First-principles data

- bare Mo(110) surface relative to amorphous SiO2 with 4.1 OH nm⁻², initial uptake of tricarbonyl(cycloheptatriene)molybdenum after the inhibitor acetylacetone (enol) (100 Pa; a full layer wherever it stays), precursor at 10 Pa: transition-state theory on r2SCAN+rVV10 (no better than guessing on published processes) (remark: this method missed its lab check on sticking probabilities; first steps on ideal surfaces, not a film's selectivity; one patch of a glass that a learned potential made; the limits are for a further step that takes 1 s or no time; the slab has a lower form; this approach missed its lab check on selectivity; uptake on Mo(110) may be too high; uptake on SiO2 may be too low) lower limit of log10 r_uptake(Mo(110)) − log10 r_uptake(SiO2) at 250 °C -17.5, lower limit of log10 r_uptake(Mo(110)) − log10 r_uptake(SiO2) at 350 °C -15.1, upper bound of log_10(r_Mo(110)/r_SiO2), r = uptake rate, at 250 °C -14.8, upper bound of log_10(r_Mo(110)/r_SiO2), r = uptake rate, at 350 °C -10.8